With r2SCAN+rVV10, we obtain for the KSb2Se4 (011) surface in P-1 a surface energy of 0.26 J/m2.

Calculations on the Dy2Tl (102) surface in Pmmn with r2SCAN yield a surface energy of 1.07 J/m2.

With r2SCAN, we obtain for the Mn4RuAl5 (121) surface in P4/m a surface energy of 1.66 J/m2.

Calculations on the Nb2VB6 (10-13) surface in P6/mmm with r2SCAN+rVV10 yield a surface energy of 2.24 J/m2.

With r2SCAN+rVV10, we obtain for the ScAsS (110) surface in P4/nmm a surface energy of 0.83 J/m2.

Calculations on the (110) surface of Fe13Pt3 in Pm-3m with r2SCAN yield a surface energy of 2.29 J/m2.

With r2SCAN+rVV10, we obtain for the GdPdSi3 (11-1) surface in P2/m a surface energy of 1.49 J/m2.

Calculations on the D8m pentatungsten trisilicide (101) surface with r2SCAN yield a surface energy of 2.32 J/m2.

With r2SCAN, we obtain for the (11-1) surface of TiW4 in C2/m a surface energy of 3.57 J/m2.

Calculations on the Hf2N2S (010) surface in Immm with r2SCAN+rVV10 yield a surface energy of 1.30 J/m2.

With r2SCAN, we obtain for the ScTi2N3 (001) surface in I4/mmm a surface energy of 1.40 J/m2.

Calculations on the CaAu10Al2 (021) surface in Fmmm with r2SCAN yield a surface energy of 0.86 J/m2.